With r2SCAN meta-GGA, we obtain for La2GeSi in Amm2 an E_form of -0.9 eV atom⁻¹.

With r2SCAN meta-GGA, we obtain for Li4MnS8Sc3 in R-3m an E_form of -1.8 eV atom⁻¹.

With r2SCAN+rVV10, we obtain for C11H19ClN2Pd in P-1 an E_form of -0.1 eV atom⁻¹.

With r2SCAN meta-GGA, we obtain for La2Mg12Ga7 in P-3 an E_form of -0.3 eV atom⁻¹.

Calculations on Na2Fe3F8 in C2/m with r2SCAN+U yield an E_form of -2.6 eV atom⁻¹.

With r2SCAN+rVV10, we obtain for Ba4IrSe in C2/m an E_form of -0.8 eV atom⁻¹.

With r2SCAN meta-GGA, we obtain for MoPt4 in I4/m an E_form of -0.3 eV atom⁻¹.

Calculations on Au4Cu3Mg in Pmma with r2SCAN meta-GGA yield an E_form of -0.2 eV atom⁻¹.

With r2SCAN+rVV10, we obtain for scheelite-type H4NO4Tc an E_form of -1.1 eV atom⁻¹.

Calculations on AuGe4Pd2 in R-3m with r2SCAN meta-GGA yield an E_form of -0.1 eV atom⁻¹.

With r2SCAN+rVV10, we obtain for CaLa2Se4 in Fd-3m an E_form of -2.2 eV atom⁻¹.

With r2SCAN meta-GGA, we obtain for Al3Cu2NiScTi2 in Amm2 an E_form of -0.5 eV atom⁻¹.